DFT results

YbVO3 in P-1 was studied in r2SCAN+U, where its 2p orbital population per O atom (occupied states) equals 4.9 and its occupied O 2p band centre relative to EF equals -4.67 eV.
Ba2Ti6O11N2 in C2/m was studied in DFT (r2SCAN), where its formation energy equals -3.1 eV per atom.
Within DFT (r2SCAN), Ca2AgAu4Sn3 in P-4m2 is found to have an EFG Vzz (Ca) of 0.58 ×10²¹ V/m², an asymmetry parameter of the electric field gradient at Ca of 0.33, an absolute value of eQV_zz/h at the calcium nucleus of 0.571 MHz, a highest NQR transition frequency for Ca of 0.121 MHz, an EFG Vzz (Ag) of 5.15 ×10²¹ V/m² and an asymmetry parameter of the electric field gradient at Ag of 0.00.
Within DFT (r2SCAN), GdCrOSe2 in C2/m is found to have a 5d orbital population per Gd atom (occupied states) of 1.3, an occupied Gd 5d band centre relative to EF of -4.36 eV, a 4f orbital population per Gd atom (occupied states) of 7.1, an occupied Gd 4f band centre relative to EF of -5.50 eV, a 3d orbital population per Cr atom (occupied states) of 4.5 and an occupied Cr 3d band centre relative to EF of -2.91 eV.
Y3As2Se in P-3m1 was studied in DFT (r2SCAN) (remark: metallic, and in good metals electrons carry most of the heat), where its bulk/shear modulus ratio equals 1.47, its longitudinal wave speed cL equals 5.24 km/s, its transverse elastic wave velocity vt equals 3.13 km/s, its Debye-averaged speed of sound equals 3.46 km/s, its Debye temperature (ΘD) equals 355 K and its κL,min equals 0.76 W/(m K).
Within DFT (r2SCAN), Ca3PdGa3 in C2/m is found to have a colour parameter L* of 80, a CIE 1976 a* coordinate of 1, a CIELAB yellow-blue coordinate b* of 3 and a colour coordinate C* (CIELAB) of 3.
Within DFT (r2SCAN), Zr3PdAl3Si2 in P-62m is found to have a reflectivity at 450 nm of 46 %, a reflectivity at 550 nm of 51 %, a reflectivity at 633 nm of 54 % and a reflectivity at 650 nm of 54 %.
Within r2SCAN+U, SmCo(SeO3)2Cl in P-1 is found to have a Curie temperature excluding 4f moments of 3.9 K, a mean-field transition temperature TMF without 4f moments of 24 K, a Weiss temperature neglecting the 4f magnetic moments of -17 K and a magnon bandwidth W of 4.0 meV.
BaAg2MnV2O8 in P-3 was studied in r2SCAN+U, where its average QTAIM charge of Ag equals 0.68 e, its average QTAIM charge of Ba equals 1.66 e, its average QTAIM charge of Mn equals 1.64 e, its average QTAIM charge of V equals 2.23 e and its average QTAIM charge of O equals -1.14 e.
Within DFT (r2SCAN), Ba2AuIn in P4/mmm is found to have a 5p orbital population per Ba atom (occupied states) of 6.0, an occupied Ba 5p band centre relative to EF of -14.13 eV, a 5d orbital population per Au atom (occupied states) of 9.9, an occupied Au 5d band centre relative to EF of -4.12 eV, a 5s orbital population per In atom (occupied states) of 1.7 and an occupied In 5s band centre relative to EF of -5.07 eV.
ThPu2F11 in Ibam was studied in r2SCAN+U, where its nearest-neighbour bond length d(Pu–F) equals 2.22 angstrom and its nearest-neighbour bond length d(Th–F) equals 2.33 angstrom.
Within DFT (r2SCAN), ordered PdSn0.5Ge0.5 in P2_1/c is found to have a bulk modulus K of 121 GPa.
Sr2Mg4AlSn3 in P-4m2 was studied in DFT (r2SCAN), where its ωp equals 3.77 eV, its root mean square (RMS) electron velocity on the Fermi surface equals 7.64 ×10⁵ m/s, its ρ0 × λ equals 30.2 ×10⁻¹⁶ Ω m², its minimum plasma frequency equals 0.81 eV, its maximum plasma frequency equals 4.58 eV and its product of bulk resistivity and mean free path (ρ0λ) along the optimal axis equals 20.8 ×10⁻¹⁶ Ω m².
Within DFT (r2SCAN), Sc3Ru2Cd in P4/mmm is found to have a colour parameter L* of 72, a CIE 1976 a* coordinate of 0.00, a CIELAB yellow-blue coordinate b* of 1 and a colour coordinate C* (CIELAB) of 1.
Within r2SCAN+rVV10, La6GeP2S3 in C2/m is found to have a nearest-neighbour bond length d(La–P) of 2.96 angstrom, a nearest-neighbour bond length d(La–Ge) of 3.00 angstrom and a nearest-neighbour bond length d(La–S) of 3.00 angstrom.
LuRhF6 in Fm-3m was studied in DFT (r2SCAN), where its EFG Vzz (Lu) equals 0.00 ×10²¹ V/m², its EFG Vzz (Rh) equals 0.00 ×10²¹ V/m², its EFG Vzz (F) equals 15.8 ×10²¹ V/m² and its asymmetry parameter of the electric field gradient at F equals 0.00.
NaVP2S6 in Fdd2 was studied in DFT (r2SCAN), where its effective density of states in the valence band at room temperature equals 4.5e+20 per cm³, its splitting between the top valence band and the next same-spin band equals 0.00 eV and its splitting between the highest spin-up and highest spin-down valence states equals 0.81 eV.
Within r2SCAN+rVV10, Rb2Mg3Br8 in C2/m is found to have an E(VB) − E(VB−1) of 0.00 eV.
MgV4O10 in P-1 was studied in r2SCAN+U, where its hydrostatic pressure coefficient of the energy gap equals -1.2 meV/GPa, its theoretical hydrostatic deformation potential of the gap (dE_g/dlnV) equals 0.08 eV, its theoretical slope of the minimum direct gap vs. ln(V/V0) equals 0.44 eV, its logarithmic volume derivative of the magnetic moment equals 0.11 and its bulk modulus equals 69.4 GPa.
ZrTi5Fe6 in Cmmm was studied in DFT (r2SCAN), where its cell volume per atom equals 13 Å3/atom.
Ca2Cu4Sn3Ge in P-4m2 was studied in DFT (r2SCAN), where its density of states at the Fermi level equals 0.36 per eV per atom.
Ba2PtBiN in P4/mmm was studied in r2SCAN+rVV10, where its mean Bader atomic volume of barium equals 26.9 Å³, its mean Bader atomic volume of platinum equals 27.9 Å³, its mean Bader atomic volume of bismuth equals 44.3 Å³ and its mean Bader atomic volume of nitrogen equals 13.7 Å³.
CoPdO4 in P2_1/c was studied in r2SCAN+U, where its density of states at the Fermi level equals 0.49 per eV per atom.
Within DFT (r2SCAN), Fe5Co3 in R-3m is found to have a formation energy of -0.2 eV per atom.